formula & system & theory & a-axis lattice constant [Å] & c-axis lattice constant [Å] \\
\hline
wurtzite GaN with Sc on 16.7% of the cation sites, with the dopants confined to every second basal plane & stress-free, Ga40Sc8N48 cell & DFT-PBEsol & 3.237 & 5.211 \\